First-principles data

When the (100) surface of K2PdSi5S12 in P4/mbm is calculated with r2SCAN, the IP is 5.55 eV.
When Tl2Rh2O7 in Fd-3m is calculated with r2SCAN, the compression modulus is 189 GPa.
When Cs3K(TeO3)2 in P-1 is calculated with r2SCAN+rVV10, the enthalpy of formation is -1.68 eV per atom.
We ran r2SCAN on a (1 0 0)-oriented surface of AuSbTe in Pnma and found that its workfunction is 4.42 eV.
When K2MgBr4 in Pbam is calculated with r2SCAN+rVV10, the enthalpy of formation is -1.85 eV per atom.
When the point defect Cd_{In} in strontium indium sulfide in Cccm is calculated with the study of a defect (r2SCAN+rVV10, along one configuration coordinate), the acceptor emission bandwidth at RT is 0.38 eV and the Huang-Rhys factor of the defect is 22.3.
When La5Ni2Si3 in Cmcm is calculated with r2SCAN, the elongation of the Wulff shape is 1.12, the degree of flatness of the equilibrium particle shape is 1.39, the average surface energy γ_avg of the Wulff particle is 0.81 J m-2, the formation energy ΔEf for a 5 nm crystallite is -0.448 eV per atom and the sphericity (Wulff construction) is 0.88.
When Sr3GeSe4 in I-43m is calculated with r2SCAN+rVV10, the magnetic moment is 0.00 μ_B/atom.
We ran HSE06 on AgCu2SbS4 in I-4 and found that its mean atomic volume is 21.2 A^3/atom.
When a (1 1 0)-oriented surface of bismuth sulfide in Ia-3 is calculated with r2SCAN+rVV10, the surface formation energy is 0.42 J m-2.
We ran r2SCAN on Co3AlO6 in R3 and found that its shear modulus of elasticity is 165 GPa and its Young's modulus is 412 GPa.
We ran r2SCAN on CrCoP in P-62m and found that its mean atomic volume is 11.5 A^3/atom.
We ran r2SCAN+U+rVV10 on Na3Ni2TaO6 in C2/m and found that its ρ is 6.03 g/cc and its decomposition energy ΔEd (compound minus competing phases) is 17 meV/atom.
We ran r2SCAN on ScW2Mo in P3m1 and found that its compression modulus is 203 GPa.
Experimentally, UN (Fm-3m) has a formation enthalpy of -294.6 kJ/mol (298 K). We ran r2SCAN+rVV10 on UN in R-3m and found that its enthalpy of formation is -1.55 eV per atom.
When Co5Ir2Pd8 in P-1 is calculated with r2SCAN, the ρ is 12.37 g/cc, the decomposition energy ΔEd (compound minus competing phases) is 40 meV/atom, the cohesive energy is 4.69 eV per atom and the DOS at the Fermi level is 0.68 per eV per atom.